DFT results

trimethylsilylated α-cristobalite SiO2(101) (2.4 OSiMe3/nm², 2.4 OH/nm²), one impact of a neutral 25 eV Ar atom, incident along the normal, on a line that passes 1.79 Å from H 0.4 Å above the top and 1.19 Å from H 0.1 Å below the top, slab at 0 K / r2SCAN molecular dynamics (remark: the total energy wasn't well conserved; one trajectory, not a mean) / max. recoil energy (target Si atoms): 1.36 eV / max. recoil energy (target O atoms): 5.06 eV / max. recoil energy (target H atoms): 0.61 eV / max. recoil energy (target C atoms): 0.93 eV